First-principles data

According to r²SCAN+rVV10, a surface O atom (bonded to 3 Ti; 2.4 Å below the surface's top heavy atom; one of 12 alike) of chlorinated rutile TiO2(110), with 2.6 terminal Cl and 2.6 bridging Cl per nm² has a shortest O–Ti bond of 1.95 Å and a length of the longest oxygen–titanium bond of 1.99 Å. At the ωB97X-D3(BJ) level, gaseous InMe2(vinyl)⁻ (doublet, anion of: dimethyl(vinyl)indium) shows a shortest In–C bond length (central atom to ligand) of 2.213 Å, a longest In(center)–C(ligand) distance of 2.221 Å, a θ_min(C–In–C) of 106 ° and a maximum bond angle θ(C-In-C) of 111 °. According to PBE0-D3(BJ)//ωB97X-D3(BJ), the reaction TaH3(g) → TaH2(g) + H(g) (remark: not checked against measurements; a ground state's spin is unsure) has a bond dissociation energy D_0 of 3.06 eV. At the a collision-limit estimate on PBE0-D3(BJ) level, the gas-phase reaction Hf(NEt2)4 → Hf(NEt2)3 + NEt2 (remark: not checked against measurements) shows a maximum possible log10 k∞ at 200 °C, k∞ in s⁻¹ of -20.5, a maximum possible log10 k∞ at 300 °C, k∞ in s⁻¹ of -13.3 and a maximum possible log10 k∞ at 400 °C, k∞ in s⁻¹ of -8.3. At the r²SCAN level, an N DB with two Al back bonds and one Ga back bond near the Si3N4/Al0.25Ga0.75N interfaces on the polar faces (0.8 Å into the Al0.25Ga0.75N from interface 2, the N face, (000-1), of Al0.25Ga0.75N against Si3N4, total charge +1, reaction: N-H + H on an anion → bare N + H2) (remark: one path at one site in one model; not checked against measurements) shows an E_IS relative to isolated DB⁰ + H2(g) + h⁺ at the Al0.25Ga0.75N VBM of -5.19 eV. According to transition-state theory on r²SCAN+rVV10, the reaction [C4H9O3P]H* + RuCp2 → [C4H9O3P]Ru(C5H5)* + CpH (RuCp2 = bis(cyclopentadienyl)ruthenium) at a full inhibitor layer of butylphosphonic acid (bound by BuPO3H2 + OH* → PC4H10O3* + H2O; 0.7 per nm²) on methylated amorphous SiO2 (a model of SiOCH), with 2.8 Si-CH3 and 1.4 OH per nm² (1.45 nm² cell, gas at 10 Pa) (remark: not checked against measurements; one patch of a glass that a learned potential made; the slab may have a lower form; with estimated vibrations) has a log10 of the desorption rate constant of the gaseous product in s⁻¹ at 250 °C of 7.5 and a log10 of the reaction probability per surface collision at 250 °C of -18.1. At the r²SCAN level, regular O atom near the a-SiO2/a-InGaZnO4 interface (model 2) (4.2 Å into the amorphous InGaZnO4 from interface 1, total charge +1, reaction: O-H → H on another O, sought towards the channel's middle) (remark: one path at one site in one model; an end point may not be fully relaxed; more than one step, with one saddle converged; only H's modes are counted; not checked against measurements) shows a change in forward barrier height due to zero-point energy, for hydrogen of -0.150 eV, a ΔE_ZPE‡ (forward, D) of -0.106 eV, a ΔE_ZPE,rev (H) of -0.153 eV, a ΔE_ZPE,rev (D) of -0.108 eV, a ZPE(final state) − ZPE(initial state), H isotope of 0.003 eV and a change in reaction energy due to zero-point energy, deuterated of 0.002 eV. At the transition-state theory on CCSD(T)//PBE0-D3(BJ) level, the gas-phase reaction Se(OiPr)2 + H2O → Se(OH)(OiPr) + iPrOH (remark: not checked against measurements; the barrier from the reactants' complex may be much higher) shows a log10(k′/s⁻¹), with k′ the pseudo-first-order rate constant at 100 Pa co-reactant and 200 °C of -11.9, a log10(k′/s⁻¹), with k′ the pseudo-first-order rate constant at 100 Pa co-reactant and 300 °C of -9.4 and a log10(k′/s⁻¹), with k′ the pseudo-first-order rate constant at 100 Pa co-reactant and 400 °C of -7.7. At the PBE0-D3(BJ) level, the gas-phase reaction AlCpMe2 → AlMe2 + Cp shows a smallest Al-C interatomic distance to the leaving ligand in the reactant of 2.261 Å, a longest Al-C bond length to the leaving ligand in the reactant of 2.357 Å, a total WMBO to the leaving ligand of 1.01, a q_Bader(leaving ligand) in the reactant of -0.81 e and an electronic dissociation energy with fragments kept at their geometries in the reactant of 359 kJ/mol. According to HSE06 on r²SCAN geometries, an O atom (bonded to 1 In, 1 Ga and 1 Zn; 3.11 Å from the defect) at an O vacancy holding two H (charge +2; as one H on metal and a hydroxyl; the missing O was bonded to 3 In; nearest metals In at 2.0 Å, In at 2.1 Å, In at 2.3 Å, Zn at 3.1 Å and In at 3.2 Å) in amorphous InGaZnO4 (remark: such values missed their lab check; a learned potential made the glass) has a ¹⁷O NMR quadrupolar coupling parameter C_Q of 4.72 MHz. According to scalar-relativistic MP2, the Na–Ge pair (neutral atoms, isolated) (lowest-lying state found, central collision (b = 0), energy in the centre-of-mass frame) (remark: not checked against measurements) has a minimum interatomic separation R_min in a collision at 1 eV of 1.925 Å, a minimum interatomic separation R_min in a collision at 3 eV of 1.751 Å, a minimum interatomic separation R_min in a collision at 10 eV of 1.447 Å, a minimum interatomic separation R_min in a collision at 30 eV of 1.148 Å, a minimum interatomic separation R_min in a collision at 100 eV of 0.881 Å and a minimum interatomic separation R_min in a collision at 300 eV of 0.665 Å. According to RPBE on rescaled rev-vdW-DF2 geometries, Hf in place of one Si atom in the top plane of the Si-terminated MnP-type RhSi(011) surface (indexed with b < a < c) (remark: the same calculation in rev-vdW-DF2 missed its lab check on pure metals; reference state: a whole plane shifted sideways, so it may depend on the slab's size) has a segregation energy E_seg with respect to the same type of site at a depth of 4.2 Å (negative if this site is favoured) of -0.65 eV.